Computed values

1. HgSn2MgSe4 (space group No. 74), ordered, space group Imma, 62% unlike pairs: DFT-r2SCAN density 6.521 g cm⁻³, average nearest-neighbour interatomic distance 2.903 Å, unit-cell parameter a 8.242 Å, unit cell dimension b 11.74 Å, length of lattice vector c 8.195 Å